Computed values

fcc Ni, neutral lattice vacancy, 27-atom simulation cell / r2SCAN meta-GGA / mean density of states in a window of roughly ±0.4 eV centred on E$_{F}$: 1.152 states/eV per atom / electron spin polarization in an energy window around E$_{F}$: -74.32 % / net spin magnetic moment per cell: 18.97 μB / maximum local spin moment: 0.784 μB
Ba$_{3}$Zr$_{2}$TaO$_{9}$ [P$\bar{3}$m1, trigonal], neutral zirconium on the barium site (site 2 of 2), 30-atom simulation cell / DFT-LDA / mean density of states in a window of roughly ±0.4 eV centred on E$_{F}$: 0.268 states/eV per atom
MAX-phase Ti$_{2}$GaN / GAM / mean density of states in a window of roughly ±0.4 eV centred on E$_{F}$: 0.442 states/eV per atom
RhPd$_{12}$Ag$_{3}$ [P4/mmm, tetragonal] / DFT (PBEsol) / mean density of states in a window of roughly ±0.4 eV centred on E$_{F}$: 1.252 states/eV per atom / electron spin polarization in an energy window around E$_{F}$: -3.27 % / maximum local spin moment: 0.504 μB
Hf3Zr2C3N2 [Cm], H substituting for C (site 1 of 3), 1 in 9 / r2SCAN+SOC / mean density of states in a window of roughly ±0.4 eV centred on E$_{F}$: 0.215 states/eV per atom
TaNb$_{2}$C$_{3}$ [P4/nmm, tetragonal] / HSE06 hybrid DFT / mean density of states in a window of roughly ±0.4 eV centred on E$_{F}$: 0.268 states/eV per atom
BaIrPdIn2 [Cmme] / HSE06 hybrid DFT / mean density of states in a window of roughly ±0.4 eV centred on E$_{F}$: 0.459 states/eV per atom
TiGe$_{2}$ [P2$_{1}$/m, monoclinic] / rSCAN (remark: doubtful: the average over energy may be far from the value at the Fermi level itself, and can even change the other way) / mean density of states in a window of roughly ±0.4 eV centred on E$_{F}$: 0.365 states/eV per atom
TiTaRu$_{2}$ [Cmmm, orthorhombic], hafnium substituting for titanium (site 2 of 2), 1 out of 6 / HSE06 hybrid DFT / mean density of states in a window of roughly ±0.4 eV centred on E$_{F}$: 0.660 states/eV per atom
Sr$_{3}$Pt$_{4}$Al$_{4}$ [I$\bar{4}$2m, tetragonal], neutral interstitial platinum, 33-atom simulation cell / HSE06 hybrid DFT / mean density of states in a window of roughly ±0.4 eV centred on E$_{F}$: 0.370 states/eV per atom
Zr$_{4}$TiIn$_{5}$ [P4/mmm, tetragonal], neutral zirconium monovacancy (site 2 of 2), 40-atom simulation cell / SOGGA / mean density of states in a window of roughly ±0.4 eV centred on E$_{F}$: 0.731 states/eV per atom
beta-MoB$_{2}$ [R$\bar{3}$m, rhombohedral], cobalt substituting for molybdenum, 1 out of 8 / r2SCAN meta-GGA / mean density of states in a window of roughly ±0.4 eV centred on E$_{F}$: 0.304 states/eV per atom / electron spin polarization in an energy window around E$_{F}$: -3.65 % / net spin magnetic moment per cell: 2.509 μB / maximum local spin moment: 1.709 μB
Au$_{8}$Ag$_{3}$In$_{2}$ [Cmmm, orthorhombic], neutral gold on the silver site (12-fold site), 26-atom simulation cell / r2SCAN+D4+SOC / mean density of states in a window of roughly ±0.4 eV centred on E$_{F}$: 0.300 states/eV per atom
Ca$_{2}$PtGe$_{2}$ [C2/m, monoclinic] / DFT (PBEsol) / mean density of states in a window of roughly ±0.4 eV centred on E$_{F}$: 0.426 states/eV per atom
ZrFe$_{10}$Si$_{2}$ [C2/m, monoclinic], neutral iron on the silicon site, 26-atom simulation cell / HSEsol / mean density of states in a window of roughly ±0.4 eV centred on E$_{F}$: 0.392 states/eV per atom / electron spin polarization in an energy window around E$_{F}$: -28.87 % / net spin magnetic moment per cell: 54.9 μB / maximum local spin moment: 3.120 μB
Hf$_{2}$Zr$_{2}$C$_{2}$SO [P2/m, monoclinic] / r2SCAN meta-GGA / mean density of states in a window of roughly ±0.4 eV centred on E$_{F}$: 0.262 states/eV per atom / ΔH$_{mix}$ relative to Zr$_{4}$C$_{2}$SO (R$\bar{3}$m) and Hf$_{4}$C$_{2}$SO (R$\bar{3}$m): 3.446 meV/atom
La$_{3}$In$_{5}$ [Cmcm, orthorhombic] / mBEEF / mean density of states in a window of roughly ±0.4 eV centred on E$_{F}$: 0.733 states/eV per atom
MoAs$_{2}$ [C2/m, monoclinic], calcium substituting for molybdenum, 16.7% Ca doping / r2SCAN meta-GGA / mean density of states in a window of roughly ±0.4 eV centred on E$_{F}$: 0.331 states/eV per atom
TaNbC$_{2}$ [R3m, rhombohedral], sulfur substituting for carbon (site 5 of 8), 12.5% S doping / vdW-DF3-opt2 / mean density of states in a window of roughly ±0.4 eV centred on E$_{F}$: 0.354 states/eV per atom
WAl$_{3}$ [Pmm2, orthorhombic] / optB88-vdW / mean density of states in a window of roughly ±0.4 eV centred on E$_{F}$: 0.336 states/eV per atom
Nb$_{6}$MoRu [Pm$\bar{3}$, cubic], tantalum substituting for niobium, 1 out of 24 / HSE06 hybrid DFT / mean density of states in a window of roughly ±0.4 eV centred on E$_{F}$: 0.766 states/eV per atom
Pt6ZnSb [P4/mmm], neutral C interstitial, 32-atom cell / HSE06 hybrid DFT / mean density of states in a window of roughly ±0.4 eV centred on E$_{F}$: 0.282 states/eV per atom
SnGe$_{6}$Si [Cm, monoclinic], neutral silicon monovacancy, 32-atom simulation cell / DFT (PBEsol) / mean density of states in a window of roughly ±0.4 eV centred on E$_{F}$: 0.186 states/eV per atom
Pd2Si [P31m], As substituting for Pd (4-fold site), 1 in 18 / DFT (PBEsol) / mean density of states in a window of roughly ±0.4 eV centred on E$_{F}$: 0.221 states/eV per atom
PtAgBi$_{2}$O$_{6}$ [R3, rhombohedral] / BLYP (remark: doubtful: the average over energy may be far from the value at the Fermi level itself, and can even change the other way) / mean density of states in a window of roughly ±0.4 eV centred on E$_{F}$: 0.316 states/eV per atom
Ba6PdAu2Ag [R3], neutral Pd-on-Au antisite (7-fold site), 30-atom cell / HSE06 hybrid DFT / mean density of states in a window of roughly ±0.4 eV centred on E$_{F}$: 0.561 states/eV per atom
AlB2 [P6/mmm], Au substituting for Al, 6.25% Au / LAK / mean density of states in a window of roughly ±0.4 eV centred on E$_{F}$: 0.131 states/eV per atom
HfAg$_{3}$ [P4/nmm, tetragonal], neutral hydrogen interstitial, 32-atom simulation cell / r2SCAN meta-GGA / mean density of states in a window of roughly ±0.4 eV centred on E$_{F}$: 0.332 states/eV per atom
EuAg$_{4}$In$_{8}$ [C2/m, monoclinic], gold substituting for silver, 1 out of 8 / HSEsol / mean density of states in a window of roughly ±0.4 eV centred on E$_{F}$: 0.281 states/eV per atom / electron spin polarization in an energy window around E$_{F}$: 0.43 % / net spin magnetic moment per cell: 14.16 μB / maximum local spin moment: 7.017 μB
Fe$_{2}$Ir$_{9}$Ni [P4/mmm, tetragonal], manganese substituting for nickel, 1 out of 4 / DFT (PBEsol) (remark: doubtful) / mean density of states in a window of roughly ±0.4 eV centred on E$_{F}$: 1.133 states/eV per atom / electron spin polarization in an energy window around E$_{F}$: 6.22 % / maximum local spin moment: 2.183 μB
Sr$_{3}$Au$_{9}$Ag$_{2}$ [C2/m, monoclinic], nickel substituting for gold (8-fold site), 1 out of 18 / WC / mean density of states in a window of roughly ±0.4 eV centred on E$_{F}$: 0.346 states/eV per atom
ZrNi$_{2}$Si$_{2}$ [I4/mmm, tetragonal], vanadium substituting for silicon, 1 out of 10 / HSE06 hybrid DFT / mean density of states in a window of roughly ±0.4 eV centred on E$_{F}$: 0.416 states/eV per atom